Simulation summary

| Compound | Space group | System | Method | Cell volume per atom [Å3/atom] |
|---|---|---|---|---|
| tetragonal BaCaTi₂O₆ | #123 | +1.5% biaxial strain in the (001) plane | PET-MAD-S 1.6+D3(BJ) (machine-learned potential) | 12.2 |
| monoclinic ordered Pd₂Ge₀.₅Si₀.₅ | #12 | -3.6% biaxial strain in the (001) plane | DFT-PBEsol | 15.3 |
| SnGe3Se4 | Cmmm | - | DFT-PBE | 23.9 |
| orthorhombic HfTiZr₂S₈ | #21 | -1.5% biaxial strain in the (100) plane | PET-OMat-S (machine-learned potential) | 23.0 |